DFT results

When a substitutional Tc impurity at the Si site in zinc-blende GeSi (F-43m) (atomically ordered alloy, global-minimum geometry for each charge state q) is calculated with DFT-HSE06 (remark: a charge isn't stable at this strain; not checked against measurements), the change in formation energy at -2% biaxial strain in the (001) plane in the most favourable orientation (charge +1, Fermi level at the valence band top) is 137 meV, the change in formation energy at +2% biaxial strain in the (001) plane in the most favourable orientation (charge +1, Fermi level at the valence band top) is 93 meV and the change in formation energy at -1% strain under uniaxial stress along [110] in the most favourable orientation (charge +1, Fermi level at the valence band top) is 82 meV.